With r2SCAN meta-GGA, we obtain for Sc2(SO3)3 [P6_3/m] a density of states effective mass for electrons of 2.3 m0, a conduction band effective density of states N_c at 300 K of 8.7e+19 cm⁻³, a ΔE to next CB of 0.20 eV, a hole effective mass of 10 m0, a density of states effective mass of holes of 18 m0 and a VB effective density of states at 300 K of 2e+21 cm⁻³.